Computed values

* product complex of the gas-phase ligand exchange MoO2(acac)2 + Al(CH3)3 → MoO2(acac)(CH3) + Al(acac)(CH3)2, singlet; acac: acetylacetonate: PBE0-D3(BJ)//ωB97X-D3(BJ) (remark: not checked against measurements) enthalpy minus the summed enthalpies of the isolated reactants, all at 298 K -169.4 kJ/mol